Simulation summary

crystal & space group & functional & mean radius of the first coordination shell around the selenium site [angstrom] \\
\hline
Mg$_{2}$BeCd$_{2}$HgSe$_{6}$ & No. 6 & r2SCAN meta-GGA & 2.561 \\